Simulation summary

Compound	Symmetry	System	Theory	Remark	Result
WMoTe4	Pmn21	sheet, 1 layer	DFT (LDA)	-	E_vac − EF 4.75 eV
TaSSe	P3m1	neutral Se-site vacancy (site 4 of 4), 36-site supercell	vdW-DF	-	DOS within ~0.4 eV of EF 0.589 states/eV per atom
MoSeTe	R3m	sheet, thickness 1 layer	PBE+D3(BJ)	-	computed electronic band gap 1.36 eV
Hf2CN	P4/mmm	neutral N-on-C antisite, 32-atom cell	DFT-r2SCAN	-	DOS within ~0.4 eV of EF 0.223 states/eV per atom
SnSi₇C₈	Pm	neutral Li at an interstitial site, supercell size: 32 atoms, reference: pure elements	DFT-PBEsol	-	E_f 2.06 eV
Sn3ZnO4	Pmm2	-	PBE+D3(BJ)	-	directionally averaged hole effective mass (harmonic mean) 0.662 m₀; polycrystalline shear modulus in the Voigt-Reuss-Hill approximation 18.94 GPa; isotropic Young's modulus in the Voigt–Reuss–Hill (VRH) scheme 47.12 GPa; Poisson's ratio (Hill) 0.244
InGaAlAs₃	P3m1	(112̄0) facet, t_film = 10.4 Å	DFT-PBE	-	CBM depth below vacuum 4.12 eV
ScSbSeTe₂	-	Hg at the Sb position in a sheet, 1/7 substitution	DFT-PBEsol	doubtful	ΔE_sub 0.24 eV